Computed values

When C5H4N6O4 (Pca21) is calculated with r²SCAN+rVV10, the mean atoms-in-molecules (AIM) basin volume for C is 7.5 Å³, the mean atoms-in-molecules (AIM) basin volume for H is 5.1 Å³, the mean atoms-in-molecules (AIM) basin volume for O is 14.5 Å³ and the mean atoms-in-molecules (AIM) basin volume for N is 12.6 Å³.
We ran r2SCAN on tetragonal Ba₃Y₂F₁₂ (P4/mbm, no. 127) and found that its mean atoms-in-molecules (AIM) basin volume for Ba is 23.1 Å³, its mean atoms-in-molecules (AIM) basin volume for Y is 11.6 Å³ and its mean atoms-in-molecules (AIM) basin volume for F is 14.3 Å³.
When cubic Ta₃V₃C (Fd-3m, no. 227) is calculated with r2SCAN, the mean atoms-in-molecules (AIM) basin volume for Ta is 16.2 Å³, the mean atoms-in-molecules (AIM) basin volume for V is 13.2 Å³ and the mean atoms-in-molecules (AIM) basin volume for C is 11.5 Å³.
When monoclinic CaPd₃F₉ (Cc, no. 9) is calculated with r2SCAN, the mean atoms-in-molecules (AIM) basin volume for Ca is 11.8 Å³, the mean atoms-in-molecules (AIM) basin volume for Pd is 15.9 Å³ and the mean atoms-in-molecules (AIM) basin volume for F is 13.9 Å³.
When C15H16INO (P-1) is calculated with r²SCAN+rVV10, the mean atoms-in-molecules (AIM) basin volume for C is 10.4 Å³, the mean atoms-in-molecules (AIM) basin volume for H is 6.3 Å³, the mean atoms-in-molecules (AIM) basin volume for O is 14.5 Å³, the mean atoms-in-molecules (AIM) basin volume for N is 10.5 Å³ and the mean atoms-in-molecules (AIM) basin volume for I is 57.3 Å³.
When monoclinic Pd₂Ag₂Bi (C2/m, no. 12) is calculated with r2SCAN, the mean atoms-in-molecules (AIM) basin volume for Pd is 17.9 Å³, the mean atoms-in-molecules (AIM) basin volume for Ag is 17.0 Å³ and the mean atoms-in-molecules (AIM) basin volume for Bi is 20.6 Å³.
When monoclinic C₁₄H₁₄Cl₂N₄Pb (P2/c, no. 13) is calculated with r²SCAN+rVV10, the mean atoms-in-molecules (AIM) basin volume for Pb is 23.6 Å³, the mean atoms-in-molecules (AIM) basin volume for C is 10.3 Å³, the mean atoms-in-molecules (AIM) basin volume for N is 14.7 Å³, the mean atoms-in-molecules (AIM) basin volume for H is 6.5 Å³ and the mean atoms-in-molecules (AIM) basin volume for Cl is 33.9 Å³.
When orthorhombic Ni₅Pt₆Zn (Cmmm, no. 65) is calculated with r2SCAN, the mean atoms-in-molecules (AIM) basin volume for Ni is 9.9 Å³, the mean atoms-in-molecules (AIM) basin volume for Pt is 16.7 Å³ and the mean atoms-in-molecules (AIM) basin volume for Zn is 9.8 Å³.